Computed values

Task: estimate the GW (G₀W₀@PBE) result for GaInSc2Se6 (R3, No. 146).
Answer: calculated band gap 1.54 eV

Task: estimate the GGA-PBEsol result for N5Ta2Ti2Zr (R3m, No. 160).
Answer: formation energy -1.59 eV per atom

Task: estimate the GGA-PBE result for AlO4Ti2 (Fd-3m, No. 227) (P = 3 GPa).
Answer: density of states within about 0.4 eV of the Fermi level 0.484 states/eV per atom

Q: What does GGA-PBE give for Y2GaAlN4 (P3m1) (at 3 GPa)?
A: The lattice constant a is 3.493 Å, the lattice constant c is 10.95 Å, the density is 4.745 g/cm³, the mean distance to the nearest neighbour is 2.004 Å and the mean distance from the Y site to its 4 nearest neighbours is 2.195 Å.